Computed values

OFR2 gives Ta2MoCo9 (space group P-3m1) a density of states within about 0.4 eV of the Fermi level of 0.880 states/eV per atom.
HSE03 predicts that Hf3Zr6N (space group Cmc2_1) has a density of states within about 0.4 eV of the Fermi level of 0.596 states/eV per atom.
r²SCAN+rVV10 predicts that Br_Se (site 7 of 10) in ZrSnPt3Se10 (space group P3m1) (1 out of 30) has a density of states within about 0.4 eV of the Fermi level of 0.232 states/eV per atom.
r²SCAN predicts that Cd substituting for In (site 1 of 2) in CrAu12In3 (space group P4/mmm) (1 in 6) has a density of states within about 0.4 eV of the Fermi level of 0.341 states/eV per atom, a spin polarisation near the Fermi level of 0.65 %, a net spin moment of the cell of 8.882 μB and a largest spin moment on one atom of 4.026 μB.
LDA gives a neutral Te vacancy (site 4 of 4) in InSb4Te7 (space group P-3m1) (36-atom cell) a density of states within about 0.4 eV of the Fermi level of 0.307 states/eV per atom.
GFN1-xTB (tight binding) predicts that Ge substituting for C (site 7 of 7) in TaSi6C7 (space group R3m) (14.3% Ge) has a density of states within about 0.4 eV of the Fermi level of 0.252 states/eV per atom.
r²SCAN gives Hf3Ti2Sb3 (space group P6_3/mcm) a density of states within about 0.4 eV of the Fermi level of 0.780 states/eV per atom.
PBEsol predicts that neutral V_Sn (next to 3 Ge and 1 Sn) in Sn2GeSi (space group P-6m2) (calculated in a cell of 32 atoms) has a density of states within about 0.4 eV of the Fermi level of 0.228 states/eV per atom.
r²SCAN gives Zr2TiPt4Si4 (space group Immm) a density of states within about 0.4 eV of the Fermi level of 0.335 states/eV per atom, a shear modulus (Hill average) of 91.75 GPa, a Young's modulus (Hill average) of 237.9 GPa, an energy of mixing from Zr3Pt4Si4 and Ti3Pt4Si4 in the Immm structure of 42.93 meV/atom, a Poisson's ratio (Hill average) of 0.297 and a longitudinal speed of sound in a polycrystal of 5.480 km/s.
OFR2 gives Ge_Al (site 1 of 7) in MoAl4 (space group Cm) (1 out of 24) a density of states within about 0.4 eV of the Fermi level of 0.303 states/eV per atom.
HISS gives Zn substituting for Ir in Nb3Ir (space group Pm-3n) (1 in 8) a density of states within about 0.4 eV of the Fermi level of 0.490 states/eV per atom.
r²SCAN predicts that Ba2MgCd (space group P4/mmm) has a density of states within about 0.4 eV of the Fermi level of 0.878 states/eV per atom, a shear modulus (Hill average) of 12.03 GPa, a Young's modulus (Hill average) of 29.72 GPa, a highest zone-centre vibration of the computed cell of 160.8 cm⁻¹, an energy of mixing from BaMg and BaCd in the Pmma structure of 7.964 meV/atom and a Poisson's ratio (Hill average) of 0.235.
r²SCAN+D3(BJ) gives Rh substituting for Pt (site 4 of 4) in Pt4SSe7 (space group P3m1) (1 in 12) a density of states within about 0.4 eV of the Fermi level of 0.154 states/eV per atom.
vdW-DF-C09 predicts that TiMo5N6 (space group I4/mmm) has a density of states within about 0.4 eV of the Fermi level of 0.350 states/eV per atom.
HSE06 gives In6CN2 (space group P-1) a density of states within about 0.4 eV of the Fermi level of 0.195 states/eV per atom.
r²SCAN gives Pt5Ni7 (space group C2/m) a density of states within about 0.4 eV of the Fermi level of 0.976 states/eV per atom, a spin polarisation near the Fermi level of -59.30 %, a shear modulus (Hill average) of 90.69 GPa, a Young's modulus (Hill average) of 239.4 GPa, a largest spin moment on one atom of 0.999 μB and a Poisson's ratio (Hill average) of 0.320.
GAM predicts that TaNb7N12 (space group Pm) (remark: doubtful: the cells may differ in a second way, such as a distortion that only some of them made, so their differences needn't come from the stated change) has a density of states within about 0.4 eV of the Fermi level of 0.300 states/eV per atom.
LDA predicts that La3AuAl3 (space group C2/m) has a density of states within about 0.4 eV of the Fermi level of 0.683 states/eV per atom.
HSE06 gives Sc4C2SSe (space group P-6m2) a density of states within about 0.4 eV of the Fermi level of 0.030 states/eV per atom.
LDA predicts that FeCo3Ni8 (space group P-31m) has a density of states within about 0.4 eV of the Fermi level of 1.188 states/eV per atom, a spin polarisation near the Fermi level of -56.56 % and a largest spin moment on one atom of 2.588 μB.
r²SCAN predicts that PdNiGe (space group P4/nmm) has a density of states within about 0.4 eV of the Fermi level of 0.212 states/eV per atom.
LDA gives Au_Pd in Sc3Pd2Ni (space group P4/mmm) (1 out of 8) a density of states within about 0.4 eV of the Fermi level of 0.742 states/eV per atom.
r²SCAN gives PtNi3B2 (space group Fmm2) a density of states within about 0.4 eV of the Fermi level of 0.575 states/eV per atom.
HSE06 predicts that Zr_Hf (site 1 of 3) in Hf5N4 (space group R-3m) (1 out of 20) has a density of states within about 0.4 eV of the Fermi level of 0.353 states/eV per atom.
r²SCAN-L gives Ti_Zr in Hf2ZrNbN4 (space group P-6m2) (1 out of 4) a density of states within about 0.4 eV of the Fermi level of 0.362 states/eV per atom.
HISS predicts that Ga_Al in Ca2PdAl3 (space group R-3m) (1 out of 12) has a density of states within about 0.4 eV of the Fermi level of 0.374 states/eV per atom.
PBEsol predicts that Sn3Si4C3 (space group Cm) has a density of states within about 0.4 eV of the Fermi level of 0.217 states/eV per atom.
LDA gives TaPdTe2 (space group P21/c) a density of states within about 0.4 eV of the Fermi level of 0.427 states/eV per atom.
GFN1-xTB (tight binding) predicts that B_C (site 1 of 3) in GeSi12C3 (space group Cm) (1 out of 6) has a density of states within about 0.4 eV of the Fermi level of 0.143 states/eV per atom.
HISS predicts that Ti_Nb (site 2 of 2) in TaNb2WP4 (space group Pmm2) (1 out of 8) has a density of states within about 0.4 eV of the Fermi level of 0.260 states/eV per atom.
PBEsol gives V6RhPd (space group Pm-3) a density of states within about 0.4 eV of the Fermi level of 1.157 states/eV per atom.
HSE06 predicts that neutral V_Ge (next to 1 Si and 3 Sn) in SnGe4Si9 (space group R3m) (calculated in a cell of 42 atoms) has a density of states within about 0.4 eV of the Fermi level of 0.106 states/eV per atom.